| Compound | Symmetry | Method | Result |
|---|---|---|---|
| Br6CsPb2Tl | R3, no. 146 | r²SCAN+rVV10 | effective mass of electrons in the (001) plane 0.81 m₀; electron effective mass along the c axis 1.0 m₀ |
| Ba4InNbO8 | Cmmm, no. 65 | DFT-r2SCAN | effective electron mass in the b direction 0.84 m₀; conduction-band effective mass along a 1.5 m₀; electron effective mass along the c axis 2.5 m₀ |
| H3O8VY3 | P21/m, no. 11 | r²SCAN+U | electron effective mass at 7° from the c axis 3.5 m₀; effective electron mass in the b direction 7.1 m₀; m_e* (7° from a*) 8.7 m₀ |
| Na2NiSe2 | Cmc21 | DFT-r2SCAN | conduction-band effective mass along a 0.32 m₀; electron effective mass along the c axis 1.6 m₀; effective electron mass in the b direction 5.9 m₀ |
| ordered PbHf0.5Ti0.5O3 | I4mm, no. 107 | DFT-r2SCAN | effective mass of electrons in the (001) plane 0.73 m₀; electron effective mass along the c axis 36 m₀ |
| Li3WO4 | P-1 | r²SCAN+U | electron effective mass along the c axis 1.8 m₀; electron m* at 2° relative to [1−10] 2.6 m₀; conduction-band effective mass along the [110] axis 22 m₀ |
| Ca3Bi2Te6 | R-3m | r²SCAN+rVV10 | effective mass of electrons in the (001) plane 0.38 m₀; electron effective mass along the c axis 1.1 m₀ |
| MoO6PaPb2 | C2/m, no. 12 | r²SCAN+U | m_e* (5° from a*) 0.26 m₀; effective electron mass in the b direction 0.40 m₀; electron effective mass at 5° from the c axis 0.72 m₀ |
| Cl5HNa6 | C2/m, no. 12 | DFT-r2SCAN | electron effective mass at 2° from c* 1.2 m₀; electron effective mass at 2° from the a axis 2.2 m₀; effective electron mass in the b direction 2.5 m₀ |
| C4H14Cl2N2OV | C2/c | r²SCAN+rVV10 | electron effective mass along the c axis 8.5 m₀ |
| SrNiF6 | R-3 | r²SCAN+U | effective mass of electrons in the (001) plane 5.7 m₀; electron effective mass along the c axis 11 m₀ |
| C2I3N2Rb | Pmmn, no. 59 | r²SCAN+rVV10 | effective electron mass in the b direction 0.78 m₀; electron effective mass along the c axis 2.4 m₀; conduction-band effective mass along a 5.4 m₀ |
| Na2Te6UY2 | C2/m, no. 12 | r²SCAN+rVV10 | electron effective mass at 2° from the a axis 2.8 m₀; effective electron mass in the b direction 3.6 m₀ |
| Na5AlO4 | Pmmn | DFT-r2SCAN | effective electron mass in the b direction 0.41 m₀; conduction-band effective mass along a 0.44 m₀; electron effective mass along the c axis 0.44 m₀ |
| Cl6CuKSb | P1, no. 1 | r²SCAN+rVV10 | electron m* at 7° relative to [111] 28 m₀ |
| NH4ScF4 | Pnma | r²SCAN+rVV10 | electron effective mass along the c axis 1.5 m₀; effective electron mass in the b direction 1.7 m₀ |